First-principles data

crystal; space group; system; theory; result
La4O4S3; Amm2; -; HSE06; theoretical band gap 3.39 eV
La3Cu6Ga5; Immm; -; r2SCAN; "plasma frequency 3.30 eV; rms Fermi velocity 3.45 ×10⁵ m/s; resistivity times mean free path 18.9 ×10⁻¹⁶ Ω m²; lowest plasma frequency 2.92 eV; highest plasma frequency 3.68 eV; resistivity times mean free path along best axis 15.2 ×10⁻¹⁶ Ω m²"
CuTcBr6; C2/m; -; r2SCAN+U+rVV10; Curie Weiss temperature -64 K
RbTa3O6(TeO3)2; Pbcm; -; r2SCAN shifted to the HSE06 gap; "refractive index at long wavelengths 2.05; electronic permittivity 4.20; refractive index at 589 nm 2.10; birefringence at long wavelengths 0.099; birefringence at 589 nm 0.109; Abbe number 27"
NiPd3Ge4; Pm; -; r2SCAN; "field gradient Vzz (Ni) -1.17 ×10²¹ V/m²; field gradient's asymmetry (Ni) 0.36; quadrupole coupling size (Ni) 4.59 MHz; highest NQR line (Ni) 2.34 MHz"
V5Rh4Pt; P4/mmm; -; r2SCAN; "electrons per atom (filled shells, V 3d) 3.8; band centre from the Fermi level (filled shells, V 3d) -1.90 eV; electrons per atom (filled shells, Rh 4d) 8.2; band centre from the Fermi level (filled shells, Rh 4d) -3.25 eV; electrons per atom (filled shells, Pt 5d) 8.9; band centre from the Fermi level (filled shells, Pt 5d) -4.33 eV"
Ba2RhPt3Bi4; P-4m2; -; r2SCAN+rVV10; volume 25.8 Å³/atom
Sr2Ga2SiO7; P21; -; r2SCAN; electron effective mass 0.43 m_e
WMnIr2; I4/mmm; -; r2SCAN; "states at the Fermi level per eV per atom of its element (W 5d) 0.62; states at the Fermi level per eV per atom of its element (Mn 3d) 0.64; states at the Fermi level per eV per atom of its element (Ir 5d) 0.53"
BaThSb2; R-3m; -; HSE06; theoretical band gap 0.28 eV
EuMgCdAs2; P3m1; -; r2SCAN; states at the Fermi level 0.023 per eV per atom
Pt3Cu2In; Cmmm; -; r2SCAN; formation energy -0.34 eV/atom
C6H10N2Na2O10S2Zn; P21/c; -; r2SCAN+rVV10; elastic constant (C46) -1.8 GPa
GdTe; Fm-3m; 155Gd Mössbauer spectrum; r2SCAN+rVV10; "isomer shift against a source in SmPd3 (Gd) 0.74 mm/s; quadrupole coupling (Gd) -0.32 mm/s; field gradient Vzz (Gd) -0.72 ×10²¹ V/m²; field gradient's asymmetry (Gd) 0.00"
CsAuI6; P-1; -; r2SCAN+rVV10 shifted to the HSE06 gap; "refractive index at long wavelengths 2.64; electronic permittivity 6.95; refractive index at 589 nm 3.56; birefringence at long wavelengths 0.428; birefringence at 589 nm 0.945; onset of direct absorption at 1 per μm 1.70 eV"
CaYRh4; F-43m; -; r2SCAN; "nearest neighbours (Rh–Rh) 2.65 Å; nearest neighbours (Ca–Rh) 3.11 Å; nearest neighbours (Y–Rh) 3.11 Å"
CsInF4; Pbcm; -; r2SCAN; "mean Bader charge (Cs) 0.93 e; mean Bader charge (In) 2.20 e; mean Bader charge (F) -0.78 e"
NbSbF10; P-1; -; r2SCAN+rVV10; "bulk over shear modulus 1.65; longitudinal sound speed 2.64 km/s; transverse sound speed 1.53 km/s; mean sound speed 1.69 km/s; Debye temperature 208 K; minimum lattice thermal conductivity 0.54 W/(m K)"
TiV4W2; P1; -; r2SCAN; "mean Bader charge (Ti) 0.98 e; mean Bader charge (V) 0.37 e; mean Bader charge (W) -1.23 e"
MgHg2F6; P42/mnm; -; HSE06; theoretical band gap 3.58 eV
hexagonal TbInO3; P63cm; -; r2SCAN; "mean Bader charge (Tb) 2.21 e; mean Bader charge (In) 1.90 e; mean Bader charge (O) -1.37 e"
Y3HfRu4; R-3m; -; r2SCAN; formation energy -0.42 eV/atom
RbOsH2Cl8; P-1; -; r2SCAN+rVV10; "energy above hull 10 meV/atom; cohesive energy 3.03 eV/atom; density 3.34 g/cm³; formation energy with spin-orbit coupling -0.983 eV/atom"
Sc4Co3Cu; P4/mmm; -; r2SCAN; magnetic moment 0.16 μB/atom